Simulation summary

| Formula | Space group | Method | Elastic constant (C45) [GPa] | Elastic constant (C46) [GPa] | Elastic constant (C56) [GPa] |
|---|---|---|---|---|---|
| C22H22CoN8O6S2 | P-1 | r²SCAN+rVV10 | 0.8 | 1.7 | -1.8 |